Simulation summary

At the LDA (SIESTA, on a learned potential's structure, single-ζ) level, the Ru (112̄1) grain boundary with O at interstitial site 1 shows a specific resistance of 0.6825 fΩ m².
At the r2SCAN (our DFT code, on a learned potential's structure) level, a Σ27(115) grain boundary in Ir shows a specific resistance of 0.58 fΩ m².